| Compound | Space group | System | Theory | Remark | Result |
|---|---|---|---|---|---|
| intermetallic Ti3TaAl4 | C2/m | Zn_Al defect (site 1 of 2), sublattice concentration 1/16 | r2SCAN meta-GGA | - | a-axis length 9.896 Å; lattice constant b 5.620 Å; c lattice constant 4.953 Å; ⟨dNN⟩ (dopant site, 12-fold coordination) 2.831 Å; per-atom volume change ΔV/V0 -0.312 % |
| NaCaIrH6 (sodium calcium iridium hydride) | F-43m | neutral H_i defect, 72-atom supercell, referenced to the pure elements | r2SCAN+D3(BJ) | doubtful: it includes the strain energy of another functional's geometry | ΔEf 2.3 eV |
| intermetallic RuPtAl4 | R-3m | Si_Al defect (4-fold site), sublattice concentration 1/16 | mBEEF | - | substitution energy 0.4 eV |
| KNa2P (potassium sodium phosphide) | - | slab model of the (110) surface, roughly 8 angstroms thick, using the ordered phase's crystallographic axes, outermost sodium atoms replaced by lithium | GGA-PBEsol | - | VBM depth below vacuum 3.2 eV |